DFT results

Compound & Space group & System & Theory & Remark & Result \\
\hline
one Cl atom on free-standing pristine monolayer h-BN & - & where it lands & RPBE-D3(0) on r2SCAN+rVV10 geometries & - & M$_{tot}$ (spin) 1 μB \\
reaction Ru(hfac)2* + O* → Ru(CF3C(O)CC(CF3)O)(hfac)* + OH* on Ru(0001) & - & hfac: hexafluoroacetylacetonate & rev-vdW-DF2 & this method puts whole depositions too far uphill & surface reaction energy ΔE, each adsorbate in its own cell 0.88 eV \\
gas-phase reaction Fe(OAc)3 → Fe(OAc)2 + OAc & - & - & PBE0-D3(BJ) & - & initial-state Fe-O bond length for the ligand that is lost 2.041 Å; total WMBO to the leaving ligand 0.62; QTAIM charge of the leaving ligand in the reactant -0.64 e; unrelaxed electronic dissociation energy 335 kJ/mol \\
bare AlN(10-10) & - & band of the Al-N stretch of N bonded to Al and two C (mixed with the motion of the slab's own bonds; one mode per cell) at the reacting site after the step SiMe3(NMe2) → SiMe3* + NMe2*, 0.9 nm² supercell & DFT-PBEsol & the product may have lower forms & ω$_{harm}$ 618 cm-1 \\
a-SiO$_{2}$ (4.1 OH/nm²) & - & tetrakis(tert-butoxo)hafnium adsorbed on a full inhibitor layer of butylphosphonic acid (bound by BuPO3H2 + OH* → PC4H10O3* + H2O; 3.4 per nm²), 1.45 nm² surface unit cell & rev-vdW-DF2//r2SCAN+rVV10 & not checked against measurements; crowded by its periodic images; one patch of a glass that a learned potential made; the slab has a lower form & adsorption energy of the intact molecule, negative when bound -1.03 eV \\
isolated neutral V–Cd diatomic system & - & lowest-lying state found, measured from the free-atom dissociation limit & scalar-relativistic ωB97M-V & not checked against measurements & interaction energy at a separation of 0.6 Å 1024.2 eV; interaction energy at a separation of 0.7 Å 576.9 eV; interaction energy at a separation of 0.8 Å 343.4 eV; interaction energy at a separation of 0.9 Å 215.0 eV; interaction energy at a separation of 1 Å 139.4 eV; interaction energy at a separation of 1.1 Å 92.47 eV \\
an isolated pair of neutral He and Re atoms & - & lowest electronic state found, spin-unrestricted & scalar-relativistic r2SCAN & - & N$_{α}$ − N$_{β}$ at R = 2.4 Å 5; N$_{α}$ − N$_{β}$ at R = 2.6 Å 5; N$_{α}$ − N$_{β}$ at R = 2.8 Å 5; N$_{α}$ − N$_{β}$ at R = 3 Å 5; N$_{α}$ − N$_{β}$ at R = 3.25 Å 5 \\
amorphous InGaZnO_x (In/Ga/Zn molar ratio 4/2/3) & - & O atom (bonded to 3 In; 2.66 Å from the defect) at an O vacancy (charge 0; the missing O was bonded to 1 In, 1 Ga and 1 Zn; nearest metals Ga at 1.5 Å, In at 1.7 Å, Zn at 2.3 Å, In at 3.2 Å and Zn at 3.4 Å) & DFT (r2SCAN) & such values missed their lab check; a learned potential made the glass & electric quadrupole coupling constant C_Q of the O-17 nucleus 4.58 MHz; η (EFG) 0.64 \\
a-InGaZnO$_{4}$ (low density, 5.24 g/cc) & - & O atom (bonded to 3 In; 3.35 Å from the defect) at interstitial H (charge +1; as a hydroxyl; nearest metals In at 2.6 Å, In at 2.6 Å, In at 2.9 Å, Ga at 3.1 Å and In at 3.1 Å) & LAK on r2SCAN geometries & such values missed their lab check; a learned potential made the glass & electric quadrupole coupling constant C_Q of the O-17 nucleus 5.24 MHz \\
asymmetric 33.6° grain boundary (-2 -13 5)/(-3 -3 2) (Σ33) in L12 Al3Sc & - & - & PBEsol + Landauer transport & the same calculation in r2SCAN missed its lab check on pure metals' clean boundaries; a lower structure may exist; a form of nearly equal energy has another resistance & specific resistance 1.90 fΩ m²; mean probability of electron backscattering into the (-2 -13 5) grain for incidence from that grain 52.9 %; mean probability of electron backscattering into the (-3 -3 2) grain for incidence from that grain 50.8 %; conductance per area from the Landauer formula 0.2729 ×10¹⁵ S/m² \\
monoclinic HfO$_{2}$(010) sandwiched between TiN(001) electrodes & - & model's 12 N atoms bonded to five Ti in the electrode in a stack & PBEsol on r2SCAN geometries & atoms' shifts narrowly missed their lab check; one small model of the interface; the stack has a lower, rebuilt form & average initial-state N 1s chemical shift from the mean binding energy in the electrode interior -0.31 eV; min. initial-state N 1s BE shift vs. the mean BE inside the electrode -0.42 eV; max. initial-state N 1s BE shift vs. the mean BE inside the electrode -0.17 eV \\
gas-phase reaction PF3 → PF2 + F & - & - & ωB97M(2)//PBE0-D3(BJ) & - & ΔH$_{diss}$(298 K) of the bond 545.8 kJ/mol \\
SiH3Cl adsorbed on Si-terminated NiSi2(111) precovered with 2.6 dmap per nm² & - & 1.54 nm² cell, dmap: 1-dimethylamino-2-propoxide & rev-vdW-DF2 & an adsorbed state may be short-lived & Si–H bond length in the adsorbate 1.48 Å; Si–Cl bond length in the adsorbate 2.10 Å \\
a-CaMgSi$_{2}$O$_{6}$ & - & reaction Ca-O + H2O → Ca-OH + H-O of one molecule with one Ca-O bond, at one 2.24 Å bond picked for a low transition state, with the attacked Ca bonded to 5 O, and the leaving O to 1 Si, 1 Mg and 1 Ca at angles of 99° and 107° to the bond, with the molecule beside it, before it reacts & r2SCAN+rVV10 & a learned potential made the glass; other bonds change too & Ca–O distance (attacked atom to leaving atom) 2.30 Å; interatomic distance from the attacked Ca center to the O of the reacting molecule 2.41 Å; distance between the O of the molecule and the transferred H 1.00 Å; O···H distance (leaving atom to transferred atom) 1.68 Å \\
zinc-blende AlP & F-43m, #216 & Sb dopant on an Al site (Sb$_{\mathrm{Al}}$), defect charge of +2 & hybrid DFT (HSE06) & - & isotropic on-site force constant of Sb 14.4 eV/Å² \\
amorphous In-Ga oxide (In:Ga = 1:1) & - & In atom (bonded to 5 O; 3.21 Å from the defect) at interstitial H (charge +1; as a hydroxyl; nearest metals Ga at 2.4 Å, In at 2.6 Å, In at 2.6 Å, In at 2.9 Å and In at 3.2 Å) & LAK on r2SCAN geometries & such values missed their lab check, which had only other elements; a learned potential made the glass & C_Q (e²qQ/h) of ¹¹⁵In -172 MHz \\
elementary step CH$_{3}$C(O)NCH* + O* → CH$_{3}$C(O)NC* + OH* on Cu(111) & - & - & r2SCAN+rVV10//rev-vdW-DF2 & the same calculation in rev-vdW-DF2 missed its lab check & ΔE‡ from the separately adsorbed reactants 0.99 eV \\
monoclinic ZrO2 & P21/c & Mg on Zr's site next to a vacancy of O, in its lowest form at each charge & hybrid DFT (HSE06) & not checked against measurements & relaxation volume in charge state -1 with the Fermi level at the valence band maximum -1.7 Å3; relaxation volume of the defect with charge -1, electron chemical potential at the CBM -1.1 Å3 \\
gas-phase dissociative electron attachment e⁻ + YCl3(SMe2) → YCl2(SMe2) + Cl⁻ & - & - & r2SCAN-D4//ωB97X-D3(BJ) & not checked against measurements & E$_{th}$ (thermochemical, 0 K) 2.13 eV \\
perovskite-type SrTiO$_{3}$ & - & (001) film clamped to the lattice of SrRuO3, space group Cc, pseudocubic axes a ≤ b & r2SCAN+rVV10 & this method missed its lab check; functionals disagree on how polar it is; the cell is polar, so this may be a frozen ferroelectric's response; its symmetry isn't settled; r2SCAN+rVV10 missed a lab check of how strain shifts anatase's soft mode; omits the quantum motion that keeps real SrTiO3 non-polar & soft-mode frequency ω$_{s}$ in the a direction 12 cm-1; soft-mode frequency ω$_{s}$ in the b direction 12 cm-1; soft-mode frequency along the c axis 33 cm-1; fractional soft-mode contribution to ε$_{ion}$ along a 0.72; b-axis soft-mode contribution normalized to the b-axis ionic dielectric constant 0.71; relative weight of the soft mode in the phonon part of the permittivity (E ∥ c) 0.30 \\
elementary step BH$_{2}$Cl* + * → BHCl* + H* on Mo(110) & - & - & RPBE//rev-vdW-DF2 & - & activation barrier relative to the adsorbed reactant 0.36 eV; transition-state energy relative to the gas-phase reactant -1.62 eV \\
lone In adatom on a suspended 1H-MoS$_{2}$ sheet, one layer thick, where the three S columns around one ring are vacant & - & relaxed adsorbed position, 75 atoms per periodic cell of the sheet & r2SCAN+rVV10 & - & E$_{HOMO}$ − E$_{vac}$ (atom side) -5.59 eV; E$_{LUMO}$ − E$_{vac}$ (atom side) -5.23 eV \\
CH$_{3}$CH$_{2}$CH$_{3}$/HfSi(210) (Si termination, lattice parameters b < c < a) & - & - & rev-vdW-DF2 & - & smallest bond length between C of the adsorbate and Hf of the surface 2.86 Å; intra-adsorbate C–C bond length 1.53 Å \\
a-TiO$_{2}$ (4.1 OH/nm²) & - & reaction O-[C4H12NSi]* + Hf(NMe2)4 → O-Hf(NMe2)3* + [C4H12NSi]NMe2* (Hf(NMe2)4 = tetrakis(dimethylamido)hafnium) at a full inhibitor layer of bis(dimethylamino)dimethylsilane (bound by SiMe2(NMe2)2 + H* → SiC4H12N* + C2H7N; 2.0 per nm²), A = 1.46 nm², P = 10 Pa & transition-state theory on r2SCAN+rVV10 & not checked against measurements; from a constrained structure, not a true saddle; one patch of a glass that a learned potential made; the product can fall back, so it assumes a further step that takes 1 s; the true top may be higher; with estimated vibrations & log10 of the net rate per site in s⁻¹ at 150 °C, ignoring competing reactions -9.8; log10 of the net rate per site in s⁻¹ at 250 °C, ignoring competing reactions -11.6; log10 of the net rate per site in s⁻¹ at 350 °C, ignoring competing reactions -12.8 \\